DFT results

compound & space group & functional & atomic volume [Å3/atom] \\
\hline
BeSiO$_{3}$ & No. 57 & DFT (r2SCAN) & 10.5 \\